We ran DFT (r2SCAN) on LiOsB in Fdd2 and found that its net magnetic moment μ is 0.00 μB per atom.
We ran DFT (r2SCAN) on ferroelectric LiNbO₃ in R3c and found that its net magnetic moment μ is 0.00 μB per atom.
We ran r2SCAN+rVV10 on RbVSe2 in Fddd and found that its net magnetic moment μ is 0.00 μB per atom.
When cubic CsPbCl3 in Pm-3m is calculated with DFT (r2SCAN), the net magnetic moment μ is 0.00 μB per atom.
We ran r2SCAN+rVV10 on Br4 K2 Zn1 in P2₁ and found that its net magnetic moment μ is 0.00 μB per atom.
Experiment gives F6 Mn1 Zn1 (R-3) a saturation moment per atom of 0.359 μB (LiSbF6 type, 4.2 K, magnetization vs 1/H). When F6 Mn1 Zn1 in R3̄ is calculated with DFT (r2SCAN), the net magnetic moment μ is 0.38 μB per atom.
We ran r2SCAN+D4 on H4 N6 O1 S4 in C2/m and found that its net magnetic moment μ is 0.00 μB per atom.
When Hf2SiTe2 in R3m is calculated with r2SCAN+rVV10, the net magnetic moment μ is 0.00 μB per atom.
When Mn2PtBe3 in P63/mmc is calculated with DFT (r2SCAN), the net magnetic moment μ is 0.00 μB per atom.
We ran DFT (r2SCAN) on Al1 F6 La1 in R3̄m and found that its net magnetic moment μ is 0.00 μB per atom.
When As1 O4 Sc1 in P4/nbm is calculated with DFT (r2SCAN), the net magnetic moment μ is 0.00 μB per atom.
We ran DFT (r2SCAN) on Co2 Cs1 O4 in I4̄ and found that its net magnetic moment μ is 0.14 μB per atom.